Calculated properties

Within r²SCAN+rVV10, LaLuO3(001) [Pnma] grown on InOF(101) [Fddd] is found to have a work of separation of 2.12 J/m², a smallest cross-interface atomic separation of 2.09 Å and an interfacial dipole of -1.36 eV.
two-layer NiS2 was studied in r²SCAN+rVV10 (remark: this method failed a lab check: work of separation), where its work of separation equals 0.445 J/m².
Within r²SCAN+rVV10, NiSi2(110) [Fm-3m] grown on LaSF(001) [P4/nmm] (remark: this method failed a lab check: work of separation) is found to have a work of separation of 0.49 J/m².
Within r²SCAN+rVV10, Pm-3m PrCd(111) on P63/mmc SrIn2P2(0001) (remark: this method failed a lab check: work of separation) is found to have a work of separation of 2.38 J/m².